Calculated properties

Compound  Symmetry  System  Theory  Result
Li3LaSb2  P-3m1  start: HSE06  G0W0 from HSE06  lowest direct HSE06+G0W0 bandgap 1.36 eV; E<sub>g</sub>^dir − E<sub>g</sub> (HSE06+G0W0) 0.82 eV
monoclinic ordered BSe<sub>0.25</sub>S<sub>0.75</sub>  Pm, No. 6  -  r2SCAN+rVV10  density 3.16 g/cm3; ΔE vs. competing phases 18 meV atom⁻¹; atomisation energy per atom 5.03 eV atom⁻¹